DFT results

According to AM05, tetragonal InAuPd2 (P4/mmm) has an energy of formation of -0.5 eV per atom.
At the PBEsol level, KLaTe2 (R-3m) shows an energy of formation of -1.5 eV per atom.
At the LDA level, monoclinic Ge2S3Se (Pm) shows an energy of formation of -0.3 eV per atom.
According to HSE06, tetragonal PdSc3O (I4/mcm) (remark: doubtful: it includes the strain energy of another functional's geometry) has an energy of formation of -1.7 eV per atom.